{"compound": "Si(OEt)4 adsorbed on amorphous SiO2 with 4.1 OH per nm²", "system": "not dissociated, surface concentration 0.69E14 cm-2", "method": "HSE06-D3//r2SCAN+rVV10", "remark": "the same calculation in r2SCAN+rVV10 missed its lab check; one small patch, and a learned potential made the glass; the surface is metastable, as it has a lower form", "electronic adsorption energy ΔE_ads, exothermic negative [eV]": -1.63}